Formula; Space group; Method; Result
La4CBiSb; Cmcm, #63; r2SCAN+rVV10; "NN La–C separation 2.39 Å; NN La–Sb separation 3.29 Å; NN La–Bi separation 3.38 Å"
C6H4ClCu2N5; Cc, #9; r2SCAN+rVV10; "NN C–H separation 1.08 Å; first-neighbor distance r(N–N) 1.32 Å; NN C–N separation 1.34 Å; first-neighbor distance r(C–C) 1.38 Å; NN Cu–N separation 1.88 Å; NN Cu–Cl separation 2.42 Å"
Y4BSe2S; I-4m2; r2SCAN meta-GGA; "NN Y–B separation 2.55 Å; NN Y–S separation 2.77 Å; NN Y–Se separation 2.81 Å"
BaSr2Zn6; P6/mmm, #191; r2SCAN meta-GGA; "first-neighbor distance r(Zn–Zn) 2.55 Å; NN Sr–Zn separation 3.41 Å; NN Ba–Zn separation 3.45 Å"